SrMgAu2 [Pnma] was studied in DFT-r2SCAN, where its field gradient Vzz (Sr) equals -0.72 ×10²¹ V/m², its field gradient's asymmetry (Sr) equals 0.30, its quadrupole coupling size (Sr) equals 5.34 MHz, its highest NQR line (Sr) equals 0.883 MHz, its field gradient Vzz (Mg) equals 0.79 ×10²¹ V/m² and its field gradient's asymmetry (Mg) equals 0.58.
Within DFT-HSE06, Ag2Cl6IrK [R-3, #148] is found to have a calculated band gap of 3.68 eV.
Within DFT-r2SCAN, HfPt2Zn [Fm-3m, #225] is found to have a mean Bader charge (Hf) of 1.94 e, a mean Bader charge (Pt) of -1.22 e and a mean Bader charge (Zn) of 0.50 e.
Within DFT-r2SCAN, GaS4SrY [P2_1/m, #11] is found to have a field gradient Vzz (Sr) of -4.18 ×10²¹ V/m², a field gradient's asymmetry (Sr) of 0.52, a quadrupole coupling size (Sr) of 30.9 MHz, a highest NQR line (Sr) of 5.03 MHz, a field gradient Vzz (Y) of 7.43 ×10²¹ V/m² and a field gradient's asymmetry (Y) of 0.82.
Within r2SCAN+U, Fe2O9Sr3Ti [P4/mmm, #123] is found to have a mean Bader charge (Sr) of 1.63 e, a mean Bader charge (Fe) of 1.97 e, a mean Bader charge (Ti) of 2.37 e and a mean Bader charge (O) of -1.24 e.
BaP2Rh2 [I4/mmm, #139] was studied in DFT-r2SCAN, where its elastic constant (C11) equals 182 GPa, its elastic constant (C12) equals 70.3 GPa, its elastic constant (C13) equals 59.3 GPa, its elastic constant (C33) equals 125 GPa, its elastic constant (C44) equals 36.1 GPa and its elastic constant (C66) equals 92.1 GPa.
Au2YZn2 [I4/mmm, #139] was studied in DFT-r2SCAN, where its width of hyperbolic range equals 0.00 eV and its mean interband ε2 from 800 to 2500 nm equals 27.
VIr3 [Pmmn] was studied in DFT-r2SCAN, where its energy of formation equals -0.50 eV/atom.